Simulation summary

r2SCAN+rVV10 run on bixbyite In₂O₃ finished: crystallographic density Dx = 7.10 g cm⁻³, E_compound − E_competing phases = -530 meV/atom, cohesive energy = 4.68 eV atom⁻¹; vs observed: density = 7.179 g/cm³ (D5_3), cohesive energy = 4.46 eV per atom (heats of formation)
r²SCAN run on rhombohedral Ag₃Au₂Sn (R32) finished: shear modulus of elasticity = 19 GPa, Young's modulus E = 55 GPa
r2SCAN, with independent particles run on Mg2AuGa3 (P3m1) finished: optical constant k of the film at 193 nm = 1.92, n (film, λ = 193 nm) = 0.61, layer thickness d (OD = 3, λ = 193 nm) = 61 nm
r2SCAN+U run on monoclinic Na₄Cu₃FeO₈ (C2/m) finished: ΔEf = -1.28 eV atom⁻¹
strained cells' stresses (r2SCAN+rVV10) run on rhombohedral ordered ZnSe₀.₂₅S₀.₇₅ (R3m) finished: longitudinal modulus CL as entered in AMSET = 123 GPa
Meep, on r2SCAN run on LaCuZn (Imma) finished: wire grid polarizer contrast ratio at 365 nm = 23.1 dB, wire-grid polarizer transmittance at 365 nm = 66 %
r²SCAN run on monoclinic Ca₄Ni₃C₅ (C2/m) finished: computed band-gap energy = 0.00 eV
HSE06 run on monoclinic LaSc₃Te₆ (P2₁/m), temperature: 300 finished: lattice contribution to the thermal conductivity at room temperature, maximum over all directions (Boltzmann transport, HSE06) = 2.51 W m⁻¹ K⁻¹, isotopically pure mean κL at room temperature (HSE06, BTE) = 1.75 W m⁻¹ K⁻¹, four-phonon scattering rate normalized to the total rate for heat-carrying phonons at room temperature (BTE at the HSE06 level) = 5.9 %, thermal-conductivity-weighted median phonon mean free path at room temperature from HSE06 BTE calculations = 19.7 nm, κph(300 K) along a from HSE06 Boltzmann transport calculations = 1.10 W m⁻¹ K⁻¹, lattice thermal conductivity κb at room temperature from HSE06 BTE calculations = 2.51 W m⁻¹ K⁻¹